Task: estimate the hybrid DFT (HSE06) result for Ba2ZrSnO6 in Fm-3m.
Answer: calculated density 6.725 g/cm3, average nearest-neighbor distance 2.243 Å, length of lattice vector a 8.308 Å, mean interatomic distance between zirconium and its 6 nearest neighbouring atoms 2.087 Å and mean interatomic distance between tin and its 6 nearest neighbouring atoms 2.067 Å

Task: estimate the DFT (r2SCAN) result for K₃Bi₃Te₂SSe₃ in Cm.
Answer: calculated density 5.446 g/cm3, average nearest-neighbor distance 3.023 Å, length of lattice vector a 7.536 Å, length of lattice vector b 13.07 Å, c 8.253 Å and cell angle beta (conventional cell) 107.9 deg

Task: estimate the DFT (PBEsol) result for Ga₆Sb₃Se₂S in C2/m.
Answer: calculated density 6.373 g/cm3, average nearest-neighbor distance 2.706 Å, length of lattice vector a 6.655 Å, length of lattice vector b 11.52 Å, c 6.982 Å and cell angle beta (conventional cell) 108.6 deg

Q: What does DFT (r2SCAN) give for Pt2AsP3 in P21?
A: The calculated density is 9.512 g/cm3, the average nearest-neighbor distance is 2.289 Å, the length of lattice vector a is 5.797 Å, the length of lattice vector b is 5.796 Å, the c is 5.799 Å and the cell angle beta (conventional cell) is 90.67 deg.

Task: estimate the DFT (r2SCAN) result for Pd₂Si in Immm.
Answer: calculated density 9.525 g/cm3, average nearest-neighbor distance 2.501 Å, length of lattice vector a 2.949 Å, length of lattice vector b 2.950 Å, c 9.656 Å and ⟨dNN⟩ (Pd site, 12-fold coordination) 2.780 Å
Experimentally, Pd2Si (Fe2P type, P-62m) has a density of 9.589 g/cm³ (X-ray density).

Task: estimate the DFT (PBEsol) result for NbS in P6₃/mmc (hexagonal wurtzite as starting point).
Answer: calculated density 5.645 g/cm3, average nearest-neighbor distance 2.388 Å, length of lattice vector a 4.136 Å, c 4.962 Å and minimum nearest-neighbour distance for Nb 2.388 Å
Experiment gives NbS (P63/mmc) a = 3.33, c = 6.39 Å (NiAs type).

Q: What does DFT (r2SCAN) give for rock-salt GaN (-1% [001] uniaxial strain)?
A: The calculated density is 7.401 g/cm3, the average nearest-neighbor distance is 2.091 Å, the shortest bond length from N to its first coordination sphere is 2.091 Å, the first-shell N bond distance (max.) is 2.119 Å and the strain averaged over the two transverse directions is 0.334 %.
In the lab, unstrained GaN (P63mc) shows a density of 6.1 g/cm³ (298 K).

Task: estimate the DFT (r2SCAN) result for NiZn4Cu2 in I4/mmm.
Answer: calculated density 7.906 g/cm3, average nearest-neighbor distance 2.515 Å, length of lattice vector a 5.276 Å, c 6.751 Å and ⟨dNN⟩ (Zn site, 10-fold coordination) 2.564 Å

Q: What does DFT (r2SCAN) give for CsRb₂KH₄ in Cmmm?
A: The calculated density is 2.651 g/cm3, the average nearest-neighbor distance is 2.951 Å, the length of lattice vector a is 8.537 Å, the length of lattice vector b is 12.03 Å, the c is 4.234 Å and the mean interatomic distance between rubidium and its 6 nearest neighbouring atoms is 3.009 Å.

Q: What does hybrid DFT (HSE06) give for RbLi2Sb in R-3m?
A: The calculated density is 3.061 g/cm3, the average nearest-neighbor distance is 2.923 Å, the length of lattice vector a is 4.769 Å, the c is 18.27 Å and the ⟨dNN⟩ (Rb site, 2-fold coordination) is 3.373 Å.

Q: What does DFT (r2SCAN) give for MgRh₂In in Fm3̄m?
A: The calculated density is 9.195 g/cm3, the average nearest-neighbor distance is 2.725 Å, the length of lattice vector a is 6.293 Å and the ⟨dNN⟩ (Rh site, 8-fold coordination) is 2.725 Å.

Q: What does DFT (r2SCAN) give for Sc₂MnCo₂Sn in P3̄m1?
A: The calculated density is 6.566 g/cm3, the average nearest-neighbor distance is 2.695 Å, the length of lattice vector a is 4.487 Å, the c is 5.532 Å and the ⟨dNN⟩ (Co site, 14-fold coordination) is 2.953 Å.

Q: What does DFT (r2SCAN) give for Ru₂Pt in P6̄2m?
A: The calculated density is 15.62 g/cm3, the average nearest-neighbor distance is 2.680 Å, the length of lattice vector a is 4.735 Å, the c is 4.351 Å and the ⟨dNN⟩ (Pt site, 12-fold coordination) is 2.715 Å.

Q: What does DFT (r2SCAN) give for Ta₃Zr₅ in P4/mmm?
A: The calculated density is 9.864 g/cm3, the average nearest-neighbor distance is 2.959 Å, the length of lattice vector a is 3.450 Å, the c is 14.13 Å and the ⟨dNN⟩ (Zr site, 8-fold coordination) is 3.046 Å.

Task: estimate the DFT (PBEsol) result for Mg₃Y₂La in P4/mmm.
Answer: calculated density 3.917 g/cm3, average nearest-neighbor distance 3.273 Å, length of lattice vector a 3.783 Å, c 11.54 Å and ⟨dNN⟩ (La site, 8-fold coordination) 3.384 Å

Q: What does DFT (r2SCAN) give for Li₂ZnSiTe₄ in I4̄2m?
A: The calculated density is 4.433 g/cm3, the average nearest-neighbor distance is 2.598 Å, the length of lattice vector a is 5.994 Å, the c is 12.88 Å and the ⟨dNN⟩ (Li site, 4-fold coordination) is 2.718 Å.

Q: What does DFT (r2SCAN) give for HfRu2TiO8 in Cmm2?
A: The calculated density is 7.031 g/cm3, the average nearest-neighbor distance is 1.950 Å, the length of lattice vector a is 6.605 Å, the length of lattice vector b is 6.608 Å, the c is 6.022 Å and the ⟨dNN⟩ (Ru site, 6-fold coordination) is 1.980 Å.

Q: What does DFT (r2SCAN) give for HfGe3O8 in P2/m?
A: The calculated density is 7.182 g/cm3, the average nearest-neighbor distance is 1.907 Å, the length of lattice vector a is 4.511 Å, the length of lattice vector b is 2.963 Å, the c is 9.070 Å and the cell angle beta (conventional cell) is 90.33 deg.

Q: What does DFT (r2SCAN) give for Y2Sc2As3S in Cmmm?
A: The calculated density is 4.931 g/cm3, the average nearest-neighbor distance is 2.764 Å, the length of lattice vector a is 7.974 Å, the length of lattice vector b is 11.12 Å, the c is 3.985 Å and the mean interatomic distance between scandium and its 6 nearest neighbouring atoms is 2.806 Å.

Task: estimate the hybrid DFT (HSE06) result for ZnPb₃S₃Se in R3m.
Answer: calculated density 7.320 g/cm3, average nearest-neighbor distance 2.852 Å, length of lattice vector a 4.085 Å, c 40.60 Å and ⟨dNN⟩ (Zn site, 6-fold coordination) 2.689 Å

Task: estimate the DFT (r2SCAN) result for CdGa₂S₄ in P4̄2m.
Answer: calculated density 3.964 g/cm3, average nearest-neighbor distance 2.330 Å, length of lattice vector a 5.223 Å, c 5.837 Å and ⟨dNN⟩ (Ga site, 4-fold coordination) 2.297 Å
Measurements on CdGa2S4 (defect chalcopyrite, I-4) find a density of 4.03 g/cm³.

Q: What does r²SCAN+rVV10 give for TaWS2Te2 in P3m1?
A: The calculated density is 8.396 g/cm3, the average nearest-neighbor distance is 2.549 Å, the length of lattice vector a is 3.425 Å, the c is 13.32 Å and the ⟨dNN⟩ (Ta site, 3-fold coordination) is 2.449 Å.

Q: What does DFT (r2SCAN) give for Ir₂CuPt in Fm3̄m?
A: The calculated density is 18.99 g/cm3, the average nearest-neighbor distance is 2.633 Å, the length of lattice vector a is 6.082 Å and the ⟨dNN⟩ (Pt site, 8-fold coordination) is 2.633 Å.

Q: What does hybrid DFT (HSE06) give for Cd₄Pb₂Se₃STe₂ in C2?
A: The calculated density is 5.684 g/cm3, the average nearest-neighbor distance is 2.707 Å, the length of lattice vector a is 6.413 Å, the length of lattice vector b is 19.75 Å, the c is 6.410 Å and the cell angle beta (conventional cell) is 92.57 deg.